DFT results

Q: What does optB86b-vdW give for InI in Cmcm?
A: The computed direct band gap is 1.21 eV.